a-InGaZnO (In:Ga:Zn = 3:2:1), In atom (bonded to 6 O; 3.31 Å from the defect) at interstitial H (charge +1; as a hydroxyl; nearest metals Ga at 2.5 Å, In at 2.6 Å, In at 2.8 Å, In at 3.1 Å and In at 3.3 Å) / LAK on r2SCAN geometries (remark: such values missed their lab check, which had only other elements; a learned potential made the glass; the sign means little, as η is near 1) / ¹¹⁵In quadrupolar coupling constant C_Q -226 MHz
interstitially incorporated Ag in H-containing amorphous SiOCN (11% H), total charge 0, sample mean over the set of cells / DD-PBE0 on r2SCAN geometries (remark: not checked against measurements; the glass is a bond-switching model) / effective migration barrier over 10 Å, measured from the lowest site 1.15 eV